| compound | space group | system | theory | remark | result |
|---|---|---|---|---|---|
| BaRh$_2$GaAs | I4mm, #107 | - | SevenNet-0 (machine-learned potential) | - | arithmetic mean of the Voigt and Reuss shear moduli 18.40 GPa; Hill Young's modulus E$_H$ 49.45 GPa; elastic stiffness constant C$_{11}$ 98.63 GPa; elastic stiffness constant C$_{12}$ 49.90 GPa; elastic stiffness constant C$_{13}$ 46.77 GPa; elastic stiffness constant C$_{33}$ 46.76 GPa |
| alpha-CuGaO$_2$ | - | at 5 gigapascals | PBEsol | - | low-frequency dielectric constant 10.3 |
| CsRbLi$_4$Br$_6$ | C2/m, #12 | - | r²SCAN | without LO-TO splitting | highest-frequency Γ mode without LO–TO splitting 332 1/cm |
| Zn2SSe | I41/amd | at 2 GPa | PBEsol | - | V/N 16.7 Å3/atom |